| formula | symmetry | method | result |
|---|---|---|---|
| TiAg | Pm-3m | PW91 | net magnetic moment 0.51 μB per atom |
| In3GaSe4 | P3m1 | PET-OMAD-S+D3(BJ) (machine-learned potential) | bulk modulus 36 GPa |